Computed values

We ran rev-vdW-DF2//r2SCAN+rVV10 on the reaction [C8H11O2Si]* + HfCp(NMe2)3 → NMe2* + [C8H11O2Si]Hf(C5H5)(NMe2)2* (HfCp(NMe2)3 = (cyclopentadienyl)tris(dimethylamido)hafnium) at a full inhibitor layer of trimethoxy(phenyl)silane (bound by SiPh(OMe)3 + H* → SiC8H11O2* + CH4O; 2.5 per nm²) on amorphous HfO2 film surface with an areal OH density of 6.7/nm² (lateral cell area: 1.19 nm²) (remark: not checked against measurements; from a constrained structure, not a true saddle; one patch of a glass that a learned potential made) and found that its ETS − E(separated reactants) is 3.53 eV and its activation energy from the adsorbed state is 4.25 eV.